1. Fm-3m CeO2(111) on Pmn21 Ag3PS4(010): r2SCAN+rVV10 with HSE06 band edges valence offset (film less substrate) -1.87 eV, conduction offset (film less substrate) -0.690 eV